DFT results

compound; symmetry; case; functional; calculated band gap [eV]
trigonal Hg3Se2Te; P3m1; at the lattice parameters of Cd3Se2Te; r2SCAN-L; 0.00